- Zn5Sc6 (Immm, orthorhombic): DFT-r2SCAN unscreened plasma energy of free electrons 2.90 eV, least unscreened plasma energy over polarisations 2.84 eV, lowest plasmon 13.17 eV, sunlight absorbed by an opaque piece 47 %, daylight through a 10 nm film 30 %, width of hyperbolic range 0.00 eV
- In3AuCa2 (Pmm2, orthorhombic): DFT-r2SCAN unscreened plasma energy of free electrons 4.96 eV, least unscreened plasma energy over polarisations 3.38 eV, lowest plasmon 11.18 eV, plasmonic quality −ε1/ε2 at 633 nm 0.41, sunlight absorbed by an opaque piece 36 %, daylight through a 10 nm film 27 %